Simulation summary

titanium disilicide (No. 63), interstitial fluorine, energetically preferred site, F with 1 Si and 2 Ti neighbors by r2SCAN → partial charge on fluorine from Bader analysis -0.98 e, F Bader volume 8.6 Å^3
tetragonal (P42/nmc) ZrO2 with Ce on 6.25% of the cation sites, clamped to the polar phase's (111) plane at -3% biaxial strain, in its own lowest orientation, one quasi-random Zr30Ce2O64 cell by r2SCAN (remark: not checked against measurements; the tetragonal cell is distorted, and is tetragonal only on average) → computed band gap (counting any defect levels) 2.60 eV
amorphous 1:1:2 indium-gallium-zinc oxide, Zn atom (bonded to 4 O at 1.85 to 2.38 Å), quenched sample no. 5, free of defects by LAK on r2SCAN geometries (remark: such values missed their lab check; a learned potential made the glass) → ⁶⁷Zn quadrupolar coupling constant C_Q -40.4 MHz
amorphous HfOF₂, ligand transfer F* + Hhfac → hfac* + HF, which hands hfac to a top Hf atom (originally bonded to 6 F), 1.39 nm² surface cell by RPBE//r2SCAN+rVV10 (remark: not checked against measurements; one site of one small amorphous model) → adsorption energy of the reactant in the initial state, negative when bound -0.01 eV, energy of the separated products relative to the separated reactants 0.78 eV, reaction energy with products still adsorbed, relative to the separated reactants 1.00 eV, E_des of the gaseous product -0.22 eV, ΔE (separated reactants → separated products, most stable surface structure found) 0.37 eV